Computed values

Fm-3m LiH(100) on P63/mmc InSe(0001); r2SCAN+rVV10; work of separation 0.21 J/m²; shortest distance across 2.94 Å; interface dipole 0.05 eV